Simulation summary

Formula & Symmetry & System & Functional & Remark & Result \\
\hline
fluorinated m-HfO$_2$($\bar{1}$11) holding 18.3 F/nm², after 4.6/nm² exchanges of O for 2 F & - & one impact of a neutral 25 eV Ar atom, at normal incidence onto a 0 K slab, aimed 0.1 Å from the highest Hf, flight line 1.35 Å from F (height 1.2 Å above the top) and 1.67 Å from F (height 1.0 Å above the top) & r2SCAN molecular dynamics & one trajectory, not a mean & greatest depth of the Ar (below the host's highest atom, negative above it) -1.61 Å; closest approach of the projectile to any F atom 1.82 Å; closest approach of the projectile to any Hf atom 1.67 Å \\
InAl3P4 & P-43m & interstitial Cr, an ordered alloy & HSE06 hybrid DFT & a lower state may be missing; a less sure level; less sure for a partly filled d or f shell; a charge may not be stable; the host's gap may be too narrow; this method missed its lab check & transition level above valence band (+2/+1) 0.23 eV; transition level below conduction band (+2/+1) 2.17 eV \\
one Si atom on free-standing monolayer h-BN with a single B vacancy & - & - & RPBE-D3(0) on r2SCAN+rVV10 geometries & r2SCAN+rVV10 missed the one such barrier measured; only between two bound sites, not for getting free; leaving the opening costs more; partly strain, at r2SCAN+rVV10's lattice constant & barrier to pass through the sheet from where it lands 2.34 eV \\
the gas-phase ligand exchange ScHBr2 + AlH3 → ScH2Br + AlH2Br & - & - & ωB97X-D3(BJ) & - & Sc-H distance (new bond in the first product) 1.80 Å; Sc-H Mayer bond order (new bond in the first product) 0.96; Hirshfeld charge on the Sc in the first product 0.69 e; Al-Br distance (new bond in the second product) 2.25 Å; Al-Br Mayer bond order (new bond in the second product) 1.18; Hirshfeld charge on the Al in the second product 0.49 e \\